hexagonal HfFe6Sn6 (space group P6/mmm)
functional: r2SCAN+SOC
Fe orbital magnetic moment (spin quantization axis along a): 0.086 μ_B

tetragonal ScMnPt6 (space group P4/mmm)
functional: r2SCAN+SOC
local orbital moment on Sc for spin quantisation along the c axis: 0.012 μ_B
local orbital moment on Mn for spin quantisation along the c axis: 0.026 μ_B
μ_orb of Sc (spins ∥ [110]): 0.009 μ_B
μ_orb of Mn (spins ∥ [110]): 0.025 μ_B

orthorhombic V2CrPd6 (space group Fmmm)
functional: r2SCAN+SOC
μ_orb of Cr (spins ∥ b): 0.002 μ_B
V orbital magnetic moment (spin quantization axis along a): 0.008 μ_B
Cr orbital magnetic moment (spin quantization axis along a): 0.012 μ_B

Ti5VAu2 (space group P-4m2)
functional: r2SCAN+SOC
μ_orb of Au (spins ∥ b): 0.008 μ_B